When HfAu4Ag in No. 12 is calculated with DFT-r2SCAN (remark: without LO-TO splitting), the top zone-centre optical mode is 141 cm-1.
When Al4N3As in No. 156 (pressure: 3 GPa) is calculated with DFT-HSE06, the lowest zone-center optical phonon frequency (negative if imaginary) is -34.97 cm-1.
When Sc3AlAsS3 in No. 71 is calculated with DFT-PBEsol, the cell volume per atom is 17.8 Å³ per atom.
We ran AK13 on Cd2SnGeN4 in I-4 and found that its harmonic average of the effective mass of holes over crystal directions is 0.328 m₀.
We ran DFT-r2SCAN on ordered In0.25Ga0.25Al0.5P in No. 25 and found that its cell volume per atom is 21.6 Å³ per atom.
We ran TPSSh on Cs3K2AgSb2 in No. 166 and found that its calculated band-gap energy is 1.57 eV.
We ran PET-OMAD-S (machine-learned potential) on Ca2BaTe3 in P-3m1 and found that its elastic tensor component C44 is 28.65 GPa, its Poisson's ratio ν_H in the Hill approximation is 0.249, its isotropic aggregate V_P is 3.636 km s⁻¹, its transverse elastic wave velocity in the polycrystal is 2.102 km s⁻¹ and its elastic-constant Debye temperature T_D is 213.4 K.
We ran BLYP on Na2H2I3Br in No. 42 (remark: doubtful: it includes the strain energy of another functional's geometry) and found that its formation energy per atom is -0.66 eV/atom.
When In4AlP5 in Imm2 is calculated with DFT (LDA) (remark: doubtful: it includes the strain energy of another functional's geometry), the formation energy per atom is -0.29 eV/atom.
We ran DFT-PBEsol on ordered GaP0.5As0.5 in No. 31 (remark: without LO-TO splitting) and found that its top zone-centre optical mode is 365 cm-1.
When MgZn4Te5 in I-4 is calculated with DFT-PBEsol, the formation energy per atom is -0.48 eV/atom.
We ran DFT-r2SCAN on CaMg2P2 in No. 164 ([0001] axis strained uniaxially by -2.4%) (remark: without LO-TO splitting) and found that its top zone-centre optical mode is 328 cm-1.
We ran DFT-HSE06 on Zn3AgCu2 in No. 123 (remark: doubtful: it relaxed to a cell whose proportions differ from the given one's by over 8%) and found that its lowest zone-center optical phonon frequency (negative if imaginary) is 84.21 cm-1.
We ran DFT-r2SCAN on Na2YBiO4 in No. 10 (pressure: 2.5 GPa) and found that its cell volume per atom is 14.0 Å³ per atom.
When PbTi2SnO6 in No. 160 is calculated with MACE-MPA-0+D3(BJ) (machine-learned potential), the cell volume per atom is 12.7 Å³ per atom.
When Ti2GeAsTe2 in P-4m2 is calculated with r2SCAN+D3(BJ), the unit cell dimension a is 3.646 Å, the unit cell dimension c is 9.546 Å, the calculated density is 6.523 g/cm³, the average nearest-neighbor distance is 2.713 Å and the mean Ge–neighbor distance (8 nearest neighbors) is 2.629 Å.
When Pt5AlSn in No. 123 is calculated with r2SCAN+SOC, the formation energy per atom is -0.53 eV/atom.
We ran DFT-r2SCAN on HfCo2Au in No. 123 and found that its calculated density is 14.47 g/cm³, its average nearest-neighbor distance is 2.678 Å, its unit cell dimension a is 3.964 Å, its unit cell dimension c is 3.603 Å and its mean Au-site bond distance (CN = 12) is 2.720 Å.
We ran DFT-r2SCAN on MoCl3 in R-3c (remark: not the ground state; without LO-TO splitting) and found that its top zone-centre optical mode is 324 cm-1.
When InGa2BSb4 in No. 6 (biaxially strained by +3% in the (001) plane) is calculated with DFT-r2SCAN (remark: doubtful: the average over energy may be far from the value at the Fermi level itself, and can even change the other way), the average DOS within approximately ±0.2 eV of the Fermi level is 0.059 states/eV per atom.
We ran PET-OMat-S (machine-learned potential) on Ti2RhPtPb2 in No. 187 and found that its arithmetic mean of the Voigt and Reuss shear moduli is 27.53 GPa, its Young's modulus E in the Hill approximation is 76.71 GPa, its elastic tensor component C11 is 187.9 GPa, its elastic tensor component C12 is 140.3 GPa, its elastic tensor component C13 is 63.80 GPa and its elastic tensor component C33 is 181.5 GPa.
We ran DFT-HSE06 on ordered W0.75Mo0.25 in No. 129 and found that its cell volume per atom is 15.7 Å³ per atom.
When ordered In0.4Al0.6N in No. 160 (pressure: 5 GPa) is calculated with DFT-HSE06, the calculated band-gap energy is 2.18 eV.
When PtCoGeSi in Pmn21 is calculated with DFT-r2SCAN, the electron-phonon mass enhancement parameter λ is 0.246 and the electron mean free path λ (300 K) is 10.09 nm.
When K2PdS2 in No. 36 is calculated with PBEsol+DMFT, the largest long-lived d-shell local moment in the paramagnetic state is 0.027 μB and the maximum equal-time d-shell moment is 0.789 μB.
We ran DFT-r2SCAN on CdZn2SSe2 in No. 44 (at the lattice parameters of MgZn2SSe2) and found that its average nearest-neighbor distance is 2.411 Å and its mean Cd-site bond distance (CN = 4) is 2.555 Å.
When WMn2Si in Fm-3m is calculated with DFT-r2SCAN (remark: without LO-TO splitting), the top zone-centre optical mode is 354 cm-1.
We ran DFT-r2SCAN on Au2In2BiSb in P-4m2 and found that its average DOS within approximately ±0.2 eV of the Fermi level is 0.341 states/eV per atom.
We ran DFT-HSE06 on Sr2CrNbO6 in No. 12 ([010] axis strained uniaxially by +3%) (remark: not the ground state) and found that its unit cell dimension a is 9.568 Å, its length of lattice vector b is 5.725 Å, its unit cell dimension c is 5.527 Å, its calculated density is 5.591 g/cm³, its average nearest-neighbor distance is 2.098 Å and its smallest first-neighbour distance of strontium is 2.599 Å.
We ran rVV10 on ordered W0.25Mo0.75Se2 in No. 187 ([11-20] axis strained uniaxially by -1.5%) and found that its ΔE vs. the undeformed cell is 2.401 meV per atom and its uniaxial stress (tension positive) is -2.445 GPa.
When Ni2ZrGe2 in No. 139 is calculated with DFT-r2SCAN, the formation energy per atom is -0.58 eV/atom.
When Rb3PTe4 in No. 217 is calculated with SevenNet-l3i5 (machine-learned potential), the elastic tensor component C11 is 14.50 GPa, the elastic tensor component C12 is 6.10 GPa and the elastic tensor component C44 is -1.29 GPa.